| compound | symmetry | case | method | remark | result |
|---|---|---|---|---|---|
| LaFCl2 | R3m, no. 160 | - | r2SCAN+D3(BJ) | - | directional harmonic mean hole mass ⟨1/mh*⟩⁻¹ 1.141 m0 |
| C6H6N4O2 | P-1 | at 2 GPa | r2SCAN+D3(BJ)-ATM | doubtful | directional harmonic mean hole mass ⟨1/mh*⟩⁻¹ 4.345 m0 |
| CaAgTeF | P4/nmm, no. 129 | uniaxial [001] strain of +1% | AM05 | doubtful | directional harmonic mean hole mass ⟨1/mh*⟩⁻¹ 0.412 m0 |
| PbCdSe2 | P63mc, no. 186 | - | GLLB-SC | - | directional harmonic mean hole mass ⟨1/mh*⟩⁻¹ 1.307 m0 |
| InGaZnO4 | R3m | - | mBJ | doubtful | directional harmonic mean hole mass ⟨1/mh*⟩⁻¹ 1.712 m0 |
| MgTl2CdF6 | P4/mmm, no. 123 | at 6 GPa | GLLB-SC | doubtful | directional harmonic mean hole mass ⟨1/mh*⟩⁻¹ 2.152 m0 |
| Ca2PbO3 | P-3m1, no. 164 | - | DFT (r2SCAN) | - | directional harmonic mean hole mass ⟨1/mh*⟩⁻¹ 0.728 m0; isotropic shear modulus μ (Hill approximation) 64.17 GPa; Young's modulus E in the Hill approximation 161.0 GPa; c11 190.1 GPa; c12 62.22 GPa |
| KZn2I5 | C2, no. 5 | - | DFT (r2SCAN) | - | directional harmonic mean hole mass ⟨1/mh*⟩⁻¹ 0.935 m0 |
| H6VO3F3 | R3m, no. 160 | at 6 GPa | v2-sregTM | doubtful | directional harmonic mean hole mass ⟨1/mh*⟩⁻¹ 5.491 m0 |
| LuCuO3 | Pbcm, no. 57 | - | DFT (r2SCAN) | - | directional harmonic mean hole mass ⟨1/mh*⟩⁻¹ 1.142 m0; median optical excitation energy 2.829 eV |
| C6H6N2O4S | Cc, no. 9 | - | rVV10 | doubtful | directional harmonic mean hole mass ⟨1/mh*⟩⁻¹ 3.089 m0 |
| Bi2O3 | P-421c, no. 114 | under biaxial strain of +1% in the (001) plane | DFT (PBEsol) | doubtful | directional harmonic mean hole mass ⟨1/mh*⟩⁻¹ 2.177 m0 |
| Ca2AgCuS2F2 | P-4m2, no. 115 | in the Sr2AgCuS2F2 lattice | AM05 | - | directional harmonic mean hole mass ⟨1/mh*⟩⁻¹ 0.896 m0 |
| C16F8I2 | P21/c | at 8 GPa | rVV10 | - | directional harmonic mean hole mass ⟨1/mh*⟩⁻¹ 1.526 m0 |
| MgZn2InGaO6 | Pm, no. 6 | under biaxial strain of +0.5% in the (001) plane | DFT (r2SCAN) | - | directional harmonic mean hole mass ⟨1/mh*⟩⁻¹ 1.009 m0; strain energy Es 0.516 meV per atom; ⟨σ∥⟩ (tension positive) 1.513 GPa |
| MgTa2O6 | P42/mnm, no. 136 | - | r2SCAN+SOC | - | directional harmonic mean hole mass ⟨1/mh*⟩⁻¹ 1.967 m0 |